DFT results

monoclinic Sc4Sb2AsTe (P2/m) | r2SCAN | plasma energy: 3.46 eV | Fermi-surface rms average of vF: 6.22 ×10⁵ m/s | ρλ: 25.7 ×10⁻¹⁶ Ω m² | lowest plasma frequency ωp: 3.39 eV | largest principal value of ωp: 3.52 eV | ρλ product along the best axis: 25.2 ×10⁻¹⁶ Ω m²
tetragonal Sc4ZrN4 (I4/m) | r2SCAN | plasma energy: 3.26 eV | Fermi-surface rms average of vF: 4.53 ×10⁵ m/s | ρλ: 22.6 ×10⁻¹⁶ Ω m² | lowest plasma frequency ωp: 2.54 eV | largest principal value of ωp: 3.56 eV | ρλ product along the best axis: 20.5 ×10⁻¹⁶ Ω m²
YMgPd2 (P4/mmm) | r2SCAN | plasma energy: 5.91 eV | Fermi-surface rms average of vF: 8.61 ×10⁵ m/s | ρλ: 12.3 ×10⁻¹⁶ Ω m² | lowest plasma frequency ωp: 5.63 eV | largest principal value of ωp: 6.45 eV | ρλ product along the best axis: 10.0 ×10⁻¹⁶ Ω m²
hexagonal ZrRuAs | r2SCAN | plasma energy: 2.75 eV | Fermi-surface rms average of vF: 2.31 ×10⁵ m/s | ρλ: 16.6 ×10⁻¹⁶ Ω m² | lowest plasma frequency ωp: 1.77 eV | largest principal value of ωp: 4.05 eV | ρλ product along the best axis: 7.91 ×10⁻¹⁶ Ω m²
monoclinic Fe2InO4 (C2/m) | r2SCAN+U | plasma energy: 1.99 eV | Fermi-surface rms average of vF: 3.79 ×10⁵ m/s | ρλ: 46.7 ×10⁻¹⁶ Ω m² | lowest plasma frequency ωp: 0.28 eV | largest principal value of ωp: 3.40 eV | ρλ product along the best axis: 16.1 ×10⁻¹⁶ Ω m²
orthorhombic Y11Rh4In9 (Cmmm) | r2SCAN | plasma energy: 2.85 eV | Fermi-surface rms average of vF: 3.85 ×10⁵ m/s | ρλ: 28.1 ×10⁻¹⁶ Ω m² | lowest plasma frequency ωp: 1.27 eV | largest principal value of ωp: 4.41 eV | ρλ product along the best axis: 13.4 ×10⁻¹⁶ Ω m²
tetragonal Ce2Ni3BeSi4 (P-4m2) | r2SCAN | plasma energy: 2.82 eV | Fermi-surface rms average of vF: 3.02 ×10⁵ m/s | ρλ: 19.5 ×10⁻¹⁶ Ω m² | lowest plasma frequency ωp: 1.57 eV | largest principal value of ωp: 3.27 eV | ρλ product along the best axis: 14.8 ×10⁻¹⁶ Ω m²
tetragonal Ca2Rh4GeSb3 (P-4m2) | r2SCAN | plasma energy: 3.87 eV | Fermi-surface rms average of vF: 5.05 ×10⁵ m/s | ρλ: 17.4 ×10⁻¹⁶ Ω m² | lowest plasma frequency ωp: 2.46 eV | largest principal value of ωp: 4.41 eV | ρλ product along the best axis: 13.2 ×10⁻¹⁶ Ω m²